According to r2SCAN with spin-orbit coupling, ZnBeTe2 in P-4m2 has a linear coefficient of the conduction edge's spin splitting in r2SCAN of 0.18 eV Å, a share of Rashba's pattern in the conduction edge's spins in r2SCAN of 0.00 %, a share of the conduction edge's spins on one axis in r2SCAN of 50 %, an overall share of the conduction edge's spins on one axis in r2SCAN of 50 % and a valley splitting of the valence edge in r2SCAN of 0.000 meV.